## Fm-3m CaSe(100) on Cmc21 BaZnF4(010)
r2SCAN+rVV10 with HSE06 band edges results
ΔE_v (CaSe relative to BaZnF4): 4.80 eV
ΔE_c (CaSe relative to BaZnF4): 0.482 eV

## film of TiN(100) [Fm-3m] on KCl(100) [Fm-3m]
r2SCAN+rVV10 results
smallest cross-interface atomic separation: 3.09 Å
interface dipole (ID): 0.636 eV